LAK ΔSCF on r2SCAN geometries gives an O atom (neighbours Ga at 1.82 Å (which has 4 O), Ga at 1.89 Å (5 O), Zn at 2.01 Å (5 O)) in low-density amorphous InGaZnO₄ (5.53 g/cm³) (quenched structure 6, no defects) (remark: not checked against measurements; a learned potential made the glass) an O 1s core-level binding energy shift relative to the O average in the defect-free film of -0.25 eV. PBEsol ΔSCF on r2SCAN+rVV10 geometries predicts that an O atom (in C8H21HfO4; bonded to C and Hf; one of 3 alike) of reacted Hf(OEt)4 (turned into C8H21HfO4 (with H from the slab, on O)) on (101)-oriented α-cristobalite SiO₂ with a single-silanol surface concentration of 4.9 × 10¹⁴ cm⁻² (θ = 0.61 nm⁻²) (remark: not checked against measurements; other products may be lower) has a core-level O 1s binding-energy shift (relative to O bonded to C and Hf in gaseous Hf(OEt)4) of -0.48 eV. PBEsol ΔSCF on r2SCAN geometries predicts that the fluorine-vacancy pair (F_O–V_O) in rutile SnO₂ (charge +1, atom: O with 3 Sn at 2.04 to 2.09 Å, 2.8 Å from the defect) (remark: such values missed their lab check) has an O 1s core-electron binding energy shift (ΔCEBE) relative to the pristine lattice of 0.45 eV.